single Mn atom adsorbed on the Ag(111) surface at a biaxial tensile strain of 3%; transition-state theory on RPBE with r2SCAN+rVV10's prefactor (remark: not checked against measurements; only a scale, as the barrier is under 3 kT); jump rate per path along the easiest diffusion direction at 25 °C 4.1e+11 s⁻¹; jump rate per path along the easiest diffusion direction at 100 °C 5.4e+11 s⁻¹; jump rate per path along the easiest diffusion direction at 250 °C 7.5e+11 s⁻¹; jump rate per path along the easiest diffusion direction at 400 °C 9e+11 s⁻¹
individual sulfur adatom on the surface of monolayer 1T-PtS2; transition-state theory on HSE06//r2SCAN+rVV10 (remark: the same calculation in r2SCAN+rVV10 missed its lab check on barriers; the prefactor is assumed, and may be tenfold off); jump rate per path along the easiest diffusion direction at 25 °C 8.1e-12 s⁻¹; jump rate per path along the easiest diffusion direction at 100 °C 6.4e-07 s⁻¹; jump rate per path along the easiest diffusion direction at 250 °C 0.27 s⁻¹; jump rate per path along the easiest diffusion direction at 400 °C 370 s⁻¹
a single Au adatom on Al(111) under 3% of biaxial tension; transition-state theory on r2SCAN+rVV10 (remark: not checked against measurements; only a scale, as the barrier is under 3 kT); jump rate per path along the easiest diffusion direction at 250 °C 1.4e+11 s⁻¹; jump rate per path along the easiest diffusion direction at 400 °C 2.4e+11 s⁻¹
a single Ag adatom on bare CoSi2(111), ending in a Si-Co-Si trilayer; transition-state theory on rev-vdW-DF2 with r2SCAN+rVV10's prefactor (remark: the same calculation in r2SCAN+rVV10 missed its lab check on barriers); jump rate per path along the easiest diffusion direction at 25 °C 810000 s⁻¹; jump rate per path along the easiest diffusion direction at 100 °C 1.8e+07 s⁻¹; jump rate per path along the easiest diffusion direction at 250 °C 6e+08 s⁻¹; jump rate per path along the easiest diffusion direction at 400 °C 4.2e+09 s⁻¹
single antimony adatom on a bare InP(110) surface; transition-state theory on rev-vdW-DF2 with r2SCAN+rVV10's prefactor (remark: the same calculation in r2SCAN+rVV10 missed its lab check on barriers); jump rate per path along the easiest diffusion direction at 25 °C 3.3e+07 s⁻¹; jump rate per path along the easiest diffusion direction at 100 °C 3.1e+08 s⁻¹; jump rate per path along the easiest diffusion direction at 250 °C 3.8e+09 s⁻¹; jump rate per path along the easiest diffusion direction at 400 °C 1.5e+10 s⁻¹
Ag/Nb(110) (single adatom); transition-state theory on r2SCAN+rVV10 (remark: this method missed its lab check on barriers); jump rate per path along the easiest diffusion direction at 25 °C 8.6e+07 s⁻¹; jump rate per path along the easiest diffusion direction at 100 °C 5.6e+08 s⁻¹; jump rate per path along the easiest diffusion direction at 250 °C 4.8e+09 s⁻¹; jump rate per path along the easiest diffusion direction at 400 °C 1.6e+10 s⁻¹
Ag/Rh(110) (single adatom); transition-state theory on r2SCAN+rVV10 with PBEsol's prefactor (remark: this method missed its lab check on barriers; the slab's magnetism may be an artefact); jump rate per path along the easiest diffusion direction at 25 °C 130000 s⁻¹; jump rate per path along the easiest diffusion direction at 100 °C 3.5e+06 s⁻¹; jump rate per path along the easiest diffusion direction at 250 °C 1.6e+08 s⁻¹; jump rate per path along the easiest diffusion direction at 400 °C 1.3e+09 s⁻¹
isolated Ge atom on a single WS2 layer; transition-state theory on HSE06//r2SCAN+rVV10 with r2SCAN+rVV10's prefactor (remark: the same calculation in r2SCAN+rVV10 missed its lab check on barriers); jump rate per path along the easiest diffusion direction at 25 °C 58000 s⁻¹; jump rate per path along the easiest diffusion direction at 100 °C 1.6e+06 s⁻¹; jump rate per path along the easiest diffusion direction at 250 °C 6.8e+07 s⁻¹; jump rate per path along the easiest diffusion direction at 400 °C 5.5e+08 s⁻¹
Cr/Cu(100) (single adatom); transition-state theory on PBEsol with r2SCAN+rVV10's prefactor (remark: the same calculation in r2SCAN+rVV10 missed its lab check on barriers); jump rate per path along the easiest diffusion direction at 25 °C 110000 s⁻¹; jump rate per path along the easiest diffusion direction at 100 °C 3.5e+06 s⁻¹; jump rate per path along the easiest diffusion direction at 250 °C 1.8e+08 s⁻¹; jump rate per path along the easiest diffusion direction at 400 °C 1.6e+09 s⁻¹
a single Ru adatom on monolayer WSe2 under 3% of biaxial tension; transition-state theory on HSE06//r2SCAN+rVV10 with r2SCAN+rVV10's prefactor (remark: the same calculation in r2SCAN+rVV10 missed its lab check on barriers); jump rate per path along the easiest diffusion direction at 25 °C 2.1e-05 s⁻¹; jump rate per path along the easiest diffusion direction at 100 °C 0.069 s⁻¹; jump rate per path along the easiest diffusion direction at 250 °C 730 s⁻¹; jump rate per path along the easiest diffusion direction at 400 °C 120000 s⁻¹
a single Pt adatom on monolayer 1T-ZrS2; transition-state theory on r2SCAN+rVV10 (remark: this method missed its lab check on barriers); jump rate per path along the easiest diffusion direction at 25 °C 16 s⁻¹; jump rate per path along the easiest diffusion direction at 100 °C 2700 s⁻¹; jump rate per path along the easiest diffusion direction at 250 °C 990000 s⁻¹; jump rate per path along the easiest diffusion direction at 400 °C 2.6e+07 s⁻¹
Ta/Pd(111) (single adatom); transition-state theory on PBEsol (remark: the same calculation in r2SCAN+rVV10 missed its lab check on barriers; the prefactor is assumed, and may be tenfold off; only a scale, as the barrier is under 3 kT); jump rate per path along the easiest diffusion direction at 100 °C 6.9e+11 s⁻¹; jump rate per path along the easiest diffusion direction at 250 °C 1.9e+12 s⁻¹; jump rate per path along the easiest diffusion direction at 400 °C 3.7e+12 s⁻¹
single zinc adatom on a bare AlN(10-10) surface; transition-state theory on HSE06//r2SCAN+rVV10 with r2SCAN+rVV10's prefactor (remark: the same calculation in r2SCAN+rVV10 missed its lab check on barriers); jump rate per path along the easiest diffusion direction at 25 °C 200000 s⁻¹; jump rate per path along the easiest diffusion direction at 100 °C 6.4e+06 s⁻¹; jump rate per path along the easiest diffusion direction at 250 °C 3.3e+08 s⁻¹; jump rate per path along the easiest diffusion direction at 400 °C 2.9e+09 s⁻¹
single V adatom on the Ru(10-10) surface; transition-state theory on r2SCAN+rVV10 with PBEsol's prefactor (remark: this method missed its lab check on barriers; the slab's magnetism may be an artefact); jump rate per path along the easiest diffusion direction at 25 °C 6.2e+07 s⁻¹; jump rate per path along the easiest diffusion direction at 100 °C 5.7e+08 s⁻¹; jump rate per path along the easiest diffusion direction at 250 °C 7.2e+09 s⁻¹; jump rate per path along the easiest diffusion direction at 400 °C 2.9e+10 s⁻¹
a single Cl adatom on Au(111); transition-state theory on RPBE with r2SCAN+rVV10's prefactor (remark: the same calculation in r2SCAN+rVV10 missed its lab check on barriers; only a scale, as the barrier is under 3 kT); jump rate per path along the easiest diffusion direction at 25 °C 4e+11 s⁻¹; jump rate per path along the easiest diffusion direction at 100 °C 5.6e+11 s⁻¹; jump rate per path along the easiest diffusion direction at 250 °C 8e+11 s⁻¹; jump rate per path along the easiest diffusion direction at 400 °C 9.8e+11 s⁻¹
Ge/Zr(0001) (single adatom); transition-state theory on r2SCAN+rVV10 with PBEsol's prefactor (remark: this method missed its lab check on barriers; the slab's magnetism may be an artefact; only a scale, as the barrier is under 3 kT); jump rate per path along the easiest diffusion direction at 250 °C 2.8e+11 s⁻¹; jump rate per path along the easiest diffusion direction at 400 °C 4.8e+11 s⁻¹